Calculated properties

Y3Ru (Pnma), r2SCAN structure, axes c < a < b by DFT-r2SCAN → ballistic conductance per unit area across the (001) plane 0.220 ×10¹⁵ S/m², ballistic conductance per unit area across the (100) plane 0.180 ×10¹⁵ S/m², ballistic conductance per unit area across the (010) plane 0.228 ×10¹⁵ S/m², ballistic conductance per unit area across the (110) plane 0.197 ×10¹⁵ S/m², ballistic conductance per unit area across the (101) plane 0.204 ×10¹⁵ S/m², ballistic conductance per unit area across the (011) plane 0.220 ×10¹⁵ S/m²
reaction Rh(acac)(CO)2* → Rh(acac)(CO)* + CO* on Rh(111) precovered with 23.5 B per nm², 1.57 nm² cell, acac: acetylacetonate by r2SCAN+rVV10//rev-vdW-DF2 (remark: the same calculation in rev-vdW-DF2 missed its lab check on clean surfaces' barriers; the layer has a lower arrangement that the search missed; the surface itself rearranges; the search may have missed a lower arrangement of the layer; only an estimate, as no saddle converged; the slab's lower magnetic state isn't used) → transition-state level on the energy profile, with the gas-phase reactant as zero -2.88 eV, ΔEa,app (covered − clean), with gas-phase reference states 0.83 eV
pristine W(110), reaction [C6H5N]H* + HfCp2Cl2 → [C6H5N]Hf(C5H5)2Cl* + HCl (HfCp2Cl2 = dichlorobis(cyclopentadienyl)hafnium) at a full inhibitor layer of aniline (bound by aniline → C6H6N* + ½ H2; 2.0 per nm²), surface cell area 1.48 nm², p = 10 Pa by transition-state theory on rev-vdW-DF2//r2SCAN+rVV10 (remark: not checked against measurements; from a constrained structure, not a true saddle; with estimated vibrations) → log10 k_fwd (k_fwd in s⁻¹, adsorbed reactant) at 250 °C 2.8
WF6 on amorphous Al2O3 with 7.2 OH/nm², 0.90 intact molecules per nm² by RPA@PBEsol//r2SCAN+rVV10 (remark: not checked against measurements; one small patch, and a learned potential made the glass; the surface is metastable, as it has a lower form; a bond of the surface opens) → adsorption energy (negative if bound) -1.09 eV
Ir(211) with adsorbed CH3CH2CH3 by RPBE//rev-vdW-DF2 (remark: the same calculation in rev-vdW-DF2 missed its lab check) → adsorption energy E_ads (negative = bound) 0.19 eV, formation energy with CH4(g) and H2(g) as reference states 1.79 eV
ZrO2:Si (Pca2₁, Si on 3.12% of cation sites), zero stress, one Zr31SiO64 SQS supercell, coherent switching path through the t-phase by DFT-r2SCAN (remark: not checked against measurements) → polarisation switching barrier 6.2 meV per formula unit, ΔE between final and initial polarization states, E_final − E_initial, with dopants kept on their original sites 0.2 meV per formula unit, c-axis spontaneous polarization, half the polarization change on switching 45.0 μC cm⁻²
thermal ALD of NiSi on Ni/Si-terminated NiSi(111) using Ni(CH2CHCH2)2 and then SiH3N(CH3)2, doses: 10 Pa for 2 s then 100 Pa for 10 s, with 5 s purges by a mean-field microkinetic model on r2SCAN+rVV10//rev-vdW-DF2 (worse than guessing on published processes) (remark: this model missed its lab check; growth from the precursor alone may be false; the model has no sink for the precursor's carbon, so any that stays limits growth; unlimited, CVD-like growth from an endless supply of gas, off the film's composition, with solid C favoured; the amount may depend on the film's assumed reach) → net growth per cycle of nickel at a deposition temperature of 400 °C 47 atoms/nm², net growth per cycle of silicon at a deposition temperature of 400 °C 94 atoms/nm²
pristine Ru(0001), band of the antisymmetric N-H stretch of NH2 bonded to two Ru (one mode per cell) at the reacting site after the step NH3 → NH2* + H* (NH3 dissociates at a bond to H), 1.0 nm² surface cell by rev-vdW-DF2 (remark: not checked against measurements; the product may have lower forms) → IR intensity per cell from the dynamic dipole normal to the surface 0.2 km/mol
otherwise hydrogen-covered silicon (001)-(2×1) surface, reaction SiH3* + H* → SiH2* + H2(g) (elimination from an adsorbed fragment; the group's H leaves with the other site's H) at the two atoms of one dimer (Si-SiH3 and Si-H), 2.36 nm² supercell by r2SCAN+rVV10 (remark: not checked against measurements; the path's product lies well above the lowest) → reverse reaction barrier relative to the adsorbed product state 0.10 eV
O vacancy near the interface of amorphous SiO2 on rutile SnO2(101), 0.3 Å into the rutile SnO2 from interface 1, total charge +1, reaction: H in the O vacancy → the vacancy + H on a nearby anion by DFT-r2SCAN (remark: one path at one site in one model; only H's modes are counted; not checked against measurements) → zero-point energy of the transition state minus that of the reactant state, with hydrogen -0.060 eV, zero-point energy of the transition state minus that of the reactant state, with deuterium -0.042 eV, zero-point energy correction to the reverse barrier for hydrogen -0.133 eV, zero-point energy correction to the reverse barrier for deuterium -0.094 eV, change in reaction energy due to zero-point energy, for hydrogen 0.073 eV, difference in zero-point energy between products and reactants, with deuterium 0.052 eV
bare RuAl(110), surface Ru atom (bonded to 6 Al and 4 Ru, and to F of the adsorbate; level with the adsorbate-free surface's top heavy atom; one of 2 alike) beside reacted F2 (split into 2 × F (on Al and Ru)), coverage 1.00 per nm² by RPBE ΔSCF on r2SCAN+rVV10 geometries (remark: its lab check passed, but had no case like this; other products may be lower) → EB(Ru 3d5/2) − EB(substrate Ru 3d5/2) -0.14 eV
gaseous W(O)H2, name: dihydridooxotungsten by binary-encounter-Bethe (BEB) theory on Hartree-Fock orbitals with an ωB97M-V threshold (remark: not checked against measurements; Hartree-Fock's electronic state may differ from DFT's) → total electron impact ionisation cross-section at 10 eV 0.0293 Å², total electron impact ionisation cross-section at 12 eV 0.212 Å², total electron impact ionisation cross-section at 15 eV 0.958 Å², total electron impact ionisation cross-section at 20 eV 2.65 Å², total electron impact ionisation cross-section at 30 eV 4.82 Å², total electron impact ionisation cross-section at 50 eV 6.42 Å²